Simulation summary

When one impact of a neutral 25 eV N atom on bare Si(100), with buckled dimers (p(2×2)) (incident along the normal, on a line that passes 1.79 Å from Si at the top and 0.84 Å from Si 1.4 Å below the top, slab at 0 K, at the moment of the greatest force on the projectile) is calculated with r2SCAN meta-GGA (remark: not checked against measurements; one trajectory, not a mean), the potential energy relative to the slab at rest and the projectile at infinity is 6.65 eV.